Calculated properties

Compound	Space group	Functional	Eg^dir − Eg (DD-r2SCANH) [eV]
GaVO4	Pc	DD-r2SCANH with spin-orbit coupling	0.12
BaGe₂B₆	R3m, rhombohedral	DD-r2SCANH with spin-orbit coupling	0.03
lithium vanadium fluoride LiVF₆	R3̄, rhombohedral	DD-r2SCANH	0.00
bismuth scandium oxide BiScO₄	Cmmm, orthorhombic	DD-r2SCANH with spin-orbit coupling	0.00
AgMg2InTe4	I-42m	DD-r2SCANH with spin-orbit coupling	0.00
Al₂GaAgSb₂Te₂	P4̄m2, tetragonal	DD-r2SCANH with spin-orbit coupling	0.00
wurtzite beryllium telluride	-	DD-r2SCANH with spin-orbit coupling	0.66
rock-salt magnesium sulfide	Fm3̄m, cubic	DD-r2SCANH	1.14
ZnGeTeO₆	P4₂nm, tetragonal	DD-r2SCANH with spin-orbit coupling	0.00
CsAu	Fm-3m	DD-r2SCANH with spin-orbit coupling	0.00
MoTe₃O₉	R3̄, rhombohedral	DD-r2SCANH with spin-orbit coupling	0.22
Zr-Co-Bi compound ZrCoBi	F4̄3m, cubic	DD-r2SCANH with spin-orbit coupling	0.73